Simulation summary

formula & symmetry & system & theory & result \\
\hline
IrMgNd4 & #216 & 193Ir Mössbauer spectroscopy & r²SCAN & Ir Mössbauer isomer shift with respect to iridium metal 2.61 mm/s \\
Sc3Ir3Ge2B & P-62m & 193Ir Mössbauer spectrum & r²SCAN & Ir Mössbauer isomer shift with respect to iridium metal 0.07 mm/s \\
IrRh3 & #123 & 193Ir Mössbauer spectroscopy & r²SCAN & Ir Mössbauer isomer shift with respect to iridium metal 0.55 mm/s \\
IrLa2O6 & #14 & 193Ir Mössbauer spectroscopy & r²SCAN & Ir Mössbauer isomer shift with respect to iridium metal 0.99 mm/s \\
Hf6IrRu5 & #71 & 193Ir Mössbauer spectroscopy & r²SCAN & Ir Mössbauer isomer shift with respect to iridium metal 1.21 mm/s \\
Cr4Ir4Rh5 & #87 & 193Ir Mössbauer spectroscopy & r²SCAN & Ir Mössbauer isomer shift with respect to iridium metal 0.76 mm/s \\
IrO6SnSr & #163 & 193Ir Mössbauer spectroscopy & r²SCAN & Ir Mössbauer isomer shift with respect to iridium metal 0.90 mm/s \\
IrTe12V5 & #8 & 193Ir Mössbauer spectroscopy & r2SCAN+rVV10 & Ir Mössbauer isomer shift with respect to iridium metal -0.79 mm/s \\
NiIrZn2 & P4/mmm & 193Ir Mössbauer spectrum & r²SCAN & Ir Mössbauer isomer shift with respect to iridium metal -0.91 mm/s \\
Ge2Ir & #58 & 193Ir Mössbauer spectroscopy & r²SCAN & Ir Mössbauer isomer shift with respect to iridium metal -0.18 mm/s \\
Mg2Ir2Zn & Immm & 193Ir Mössbauer spectrum & r²SCAN & Ir Mössbauer isomer shift with respect to iridium metal 1.30 mm/s \\
CoGaIrY2 & #44 & 193Ir Mössbauer spectroscopy & r²SCAN & Ir Mössbauer isomer shift with respect to iridium metal 1.78 mm/s \\
Cs3F7Ir & #127 & 193Ir Mössbauer spectroscopy & r²SCAN & Ir Mössbauer isomer shift with respect to iridium metal -1.60 mm/s \\
CoGe4Ir & #123 & 193Ir Mössbauer spectroscopy & r²SCAN & Ir Mössbauer isomer shift with respect to iridium metal 0.35 mm/s \\
F6IrLa & #225 & 193Ir Mössbauer spectroscopy & r²SCAN & Ir Mössbauer isomer shift with respect to iridium metal -3.25 mm/s; quadrupole splitting (QS) at the Ir site 0.00 mm/s \\
TaNiIrZn & F-43m & 193Ir Mössbauer spectrum & r²SCAN & Ir Mössbauer isomer shift with respect to iridium metal 1.36 mm/s \\
AuB2Ir2 & #139 & 193Ir Mössbauer spectroscopy & r²SCAN & Ir Mössbauer isomer shift with respect to iridium metal -0.01 mm/s \\
FeIrRh4 & #47 & 193Ir Mössbauer spectroscopy & r²SCAN & Ir Mössbauer isomer shift with respect to iridium metal 0.66 mm/s \\
MgVIr2 & P4/mmm & 193Ir Mössbauer spectrum & r²SCAN & Ir Mössbauer isomer shift with respect to iridium metal 0.89 mm/s \\
BaIrSn & #14 & 193Ir Mössbauer spectroscopy & r²SCAN & Ir Mössbauer isomer shift with respect to iridium metal 0.29 mm/s \\
IrMoP & #62 & 193Ir Mössbauer spectroscopy & r²SCAN & Ir Mössbauer isomer shift with respect to iridium metal -0.30 mm/s \\
IrMgScZr & #216 & 193Ir Mössbauer spectroscopy & r²SCAN & Ir Mössbauer isomer shift with respect to iridium metal 1.48 mm/s; quadrupole splitting (QS) at the Ir site 0.00 mm/s \\
Ca2Ir3Sn & R-3m & 193Ir Mössbauer spectrum & r²SCAN & Ir Mössbauer isomer shift with respect to iridium metal 0.28 mm/s \\
FeIr2Rh2 & #71 & 193Ir Mössbauer spectroscopy & r²SCAN & Ir Mössbauer isomer shift with respect to iridium metal 0.63 mm/s \\
Cs4IrO4 & C2/m & 193Ir Mössbauer spectrum & r²SCAN & Ir Mössbauer isomer shift with respect to iridium metal 1.72 mm/s \\
Ir2LaTaZr & #119 & 193Ir Mössbauer spectroscopy & r²SCAN & Ir Mössbauer isomer shift with respect to iridium metal 2.63 mm/s \\
Ga2IrZn8 & #12 & 193Ir Mössbauer spectroscopy & r²SCAN & Ir Mössbauer isomer shift with respect to iridium metal -0.69 mm/s \\
Y2NiIrSi4 & Amm2 & 193Ir Mössbauer spectrum & r²SCAN & Ir Mössbauer isomer shift with respect to iridium metal 1.02 mm/s \\
BaGa2IrPd & #129 & 193Ir Mössbauer spectroscopy & r²SCAN & Ir Mössbauer isomer shift with respect to iridium metal 0.86 mm/s \\
Ba2Cu2IrO6 & #12 & 193Ir Mössbauer spectroscopy & r²SCAN & Ir Mössbauer isomer shift with respect to iridium metal 0.08 mm/s \\
Eu4Ir & #141 & 193Ir Mössbauer spectroscopy & r²SCAN & Ir Mössbauer isomer shift with respect to iridium metal 2.96 mm/s \\
Hf2InIr & #123 & 193Ir Mössbauer spectroscopy & r²SCAN & Ir Mössbauer isomer shift with respect to iridium metal 1.03 mm/s \\